Calculated properties

IrH(PF₃)₄(a) → IrH(PF₃)₃(a) + PF₃(a) on Ir(111) precovered with 5.6 × 10¹⁴ CO/cm², 1.61 nm² cell | r2SCAN+rVV10//rev-vdW-DF2 (remark: the same calculation in rev-vdW-DF2 missed its lab check on clean surfaces' barriers; an adsorbed state may be short-lived; no saddle was found on the path) | maximum energy along the proposed reaction path, relative to the adsorbed reactant: 0.40 eV
the reaction Pt(CH2CHCH2)* + H* → Pt* + CH3CHCH2* on Pt(111) | harmonic transition-state theory on RPBE//rev-vdW-DF2 (remark: the saddle is only one stage's, and another may be higher; DFT didn't follow the whole path) | log10 of the forward reaction rate per site in s⁻¹ at unit coverages and 200 °C: 1.3 | log10 of the forward reaction rate per site in s⁻¹ at unit coverages and 300 °C: 3.3 | log10 of the forward reaction rate per site in s⁻¹ at unit coverages and 400 °C: 4.7 | log10 of the reverse rate constant in s⁻¹ at 300 °C, per site at unit coverages: 8.4
W on Ga's site with added H near the interface of amorphous Al2O3 on β-Ga2O3(-201), 2.3 Å into the β-Ga2O3 from interface 1 | HSE06 (remark: one site in one model; the passivant doesn't stay bonded at the defect; its depth differs with its charge) | net spin magnetic moment in charge state +3: 1 μB | largest Hirshfeld atomic magnetic moment, on W, in charge state +3: 0.76 μB
splitting of surface-bound Si₂Cl₆ into adsorbed SiCl₂SiCl₃ and one chlorine adatom on the silicon-terminated (110) face of Mo₃Si precovered with 5.2 iodine atoms per square nanometer, 1.35 nm² cell | r2SCAN+rVV10//rev-vdW-DF2 (remark: the same calculation in rev-vdW-DF2 missed its lab check on clean surfaces' barriers; a lower path may have been missed; only an estimate, as no saddle converged) | E_TS − E_IS, with the adsorbed reactant as initial state: 1.18 eV | transition-state energy relative to the gas-phase reactant: 0.52 eV